Calculated properties

| Formula | Space group | Case | Theory | Remark | Surface formation energy [J/m2] |
|---|---|---|---|---|---|
| Ga5AuTi6 | Immm | (001) slab, 5.9 Å thick film | LDA | doubtful: it includes the strain energy of another functional's geometry | 2.0 |
| AuPtCa2 | P2_1/m | (010) slab, 6.6 Å thick film | GGA-PBEsol | - | 1.0 |
| Cu3Nb2O8 | P-1 | (010) surface, 9.6 Å film | HSE | not the ground state; doubtful: it includes the strain energy of another functional's geometry | 2.5 |
| Al2BAs3 | I-4m2 | (100) slab, 5.6 Å thick film | GGA-PBEsol | - | 0.9 |
| Mn2GeSe4 | I-42m | (101) surface, 5.1 Å film | LDA | not the ground state; doubtful: it includes the strain energy of another functional's geometry | 0.3 |
| AlRu2Ta3 | P4/mmm | (110) slab, 4.2 Å thick film | GGA-PBEsol | - | 2.4 |
| Sn2In4Au3 | I-4m2 | (100) slab, 9.3 Å thick film | GGA-PBEsol | - | 0.7 |
| Au2InSb | P4/mmm | (110) slab, 5.6 Å thick film | HSE | doubtful: it includes the strain energy of another functional's geometry | 0.4 |
| GaPtMg2Sr | I4mm | (100) slab, 4.4 Å thick film | HSE | doubtful: it includes the strain energy of another functional's geometry | 0.8 |
| AlAgTe2 | Pmn2_1 | (110) slab, 7.9 Å thick film | HSE | - | 0.2 |
| Mg4IrPtIn2 | P-6m2 | (11-20) surface, 11.5 Å film | r²SCAN | - | 1.1 |
| PbCa4Te5 | I4/mmm | (110) slab, 9.5 Å thick film | r²SCAN | - | 0.3 |
| LaYZn2In2 | P-3m1 | (11-20) surface, 4.6 Å film | AM05 | doubtful: it includes the strain energy of another functional's geometry | 1.2 |
| ZnIr2Sc3 | P4/mmm | (110) slab, 9.0 Å thick film | HSE | doubtful: it includes the strain energy of another functional's geometry | 1.7 |
| Ti5Pd | Cmmm | (100) surface, 8.7 Å film | r²SCAN | - | 1.9 |
| Ir5VNb4 | P4/mmm | (110) slab, 4.0 Å thick film | HSE12 | doubtful: it includes the strain energy of another functional's geometry | 3.0 |
| Zr2NbIn | P4/mmm | (110) surface, 9.9 Å film | HSE | doubtful: it includes the strain energy of another functional's geometry | 1.8 |
| ZnLa3N | R-3c | (11-20) slab, 14.1 Å thick film | SevenNet-l3i5 (machine-learned potential) | - | 0.3 |
| Ga3In2P2Sb3 | Cm | (010) slab, 4.2 Å thick film | r²SCAN | - | 0.4 |
| Ru2Ti3 | P4/mmm | (101) slab, 6.0 Å thick film | GGA-PBEsol | - | 2.9 |
| AlGaAsSb | R3m | (11-20) slab, 10.4 Å thick film | r2SCAN+D4 | - | 0.7 |
| RhHfAs | P-62m | (10-10) slab, 22.9 Å thick film | PET-MAD-S 1.6 (machine-learned potential) | - | 2.1 |
| Pt5Co | Cmmm | (010) slab, 17.4 Å thick film | r²SCAN | - | 1.9 |
| Al8Au | I4/mmm | (100) slab, 8.5 Å thick film | LDA | doubtful: it includes the strain energy of another functional's geometry | 1.2 |